Simulation summary

| formula | case | theory | remark | result |
|---|---|---|---|---|
| gas-phase reaction Te(NEtMe)2 → Te(NEtMe) + NEtMe | - | r2SCAN-D4//PBE0-D3(BJ) | not checked against measurements | bond dissociation enthalpy at 298 K 145.8 kJ/mol |
| the gas-phase reaction SnCl(NMe2)3 → SnCl(NMe2)2 + NMe2 | - | ωB97M(2)//PBE0-D3(BJ) | not checked against measurements | bond dissociation enthalpy at 298 K 243.9 kJ/mol |
| gas-phase reaction AlMe3(SMe2) → AlMe3 + Me2S | - | r2SCAN-D4//PBE0-D3(BJ) | this method missed its lab check | bond dissociation enthalpy at 298 K 75.5 kJ/mol |
| the gas-phase reaction P(iPr)Cl2 → PCl2 + iPr | - | CCSD(T)//PBE0-D3(BJ) | - | bond dissociation enthalpy at 298 K 280.6 kJ/mol |
| gas-phase reaction In(iPr-amd) → In + iPr-amd | iPr-amd: N,N'-diisopropylacetamidinato | PBE0-D3(BJ) | not checked against measurements; spin-orbit coupling is treated only roughly | bond dissociation enthalpy at 298 K 308.0 kJ/mol; reaction entropy at 298 K and 1 bar 130 J/(mol K) |
| gas-phase reaction CuBr2 → CuBr + Br | - | PBE0-D3(BJ) | - | bond dissociation enthalpy at 298 K 221.3 kJ/mol; reaction entropy at 298 K and 1 bar 121 J/(mol K) |
| gas-phase reaction NbCl4 → NbCl3 + Cl | - | ωB97M-V//PBE0-D3(BJ) | not checked against measurements | bond dissociation enthalpy at 298 K 396.1 kJ/mol; Gibbs energy of reaction at 298 K and 1 bar 354 kJ/mol; Gibbs energy of reaction at 500 K and 1 bar 325 kJ/mol; Gibbs energy of reaction at 700 K and 1 bar 296 kJ/mol |
| gas-phase reaction InHBr2 → InBr2 + H | - | r2SCAN-D4//PBE0-D3(BJ) | not checked against measurements | bond dissociation enthalpy at 298 K 263.7 kJ/mol |
| gas-phase reaction AsMe2(SiMe3) → AsMe2 + SiMe3 | - | r2SCAN-D4//PBE0-D3(BJ) | - | bond dissociation enthalpy at 298 K 256.8 kJ/mol |
| gas-phase reaction IrH(PF3)4 → IrH(PF3)3 + PF3 | - | PBE0-D3(BJ) | not checked against measurements | bond dissociation enthalpy at 298 K 176.8 kJ/mol; reaction entropy at 298 K and 1 bar 202 J/(mol K) |
| the gas-phase reaction Co(MeCp)(chd) → Co(MeCp) + chd | chd: 1,3-cyclohexadiene | CCSD(T)//PBE0-D3(BJ) | not checked against measurements; a large T1 diagnostic; the program warned about an electronic state | bond dissociation enthalpy at 298 K 341.9 kJ/mol |
| the gas-phase reaction AlMe2(O2CH) → AlMe2 + O2CH | - | ωB97M-V//PBE0-D3(BJ) | not checked against measurements | bond dissociation enthalpy at 298 K 596.5 kJ/mol; Gibbs energy of reaction at 298 K and 1 bar 540 kJ/mol; Gibbs energy of reaction at 500 K and 1 bar 502 kJ/mol; Gibbs energy of reaction at 700 K and 1 bar 464 kJ/mol |